Calculated properties

Compound  System  Method  Remark  Result
V_O in a stack of (001) m-HfO₂ between (111) TiN electrodes  4.5 Å from the electrode's outer plane at interface 1, in the monoclinic HfO2, at a site bonded to 3 Hf, 6.3×10¹³ per cm²  r2SCAN meta-GGA  one site in one model; not checked against measurements  E^f at EF of the metal electrode, vs. O₂ molecules 6.76 eV; energy of O uptake by the electrode from this site onto an interior N site, the N relocating towards or into the interface (negative when downhill) 6.68 eV; O scavenging energy, site to pre-existing electrode N vacancy (negative if favorable) 1.92 eV; ΔE_seg of O from this site to the nearer interface (negative = favourable) 1.41 eV
interstitial Cl in a stack of monoclinic ZrO2(010) between TiN(001) electrodes with 5.5 more O per nm²  2.3 Å from the electrode's outer plane at interface 1, 9.2×10¹³ per cm²  r2SCAN meta-GGA  one site in one model; not checked against measurements  E^f at EF of the metal electrode, vs. Cl₂ molecules 0.24 eV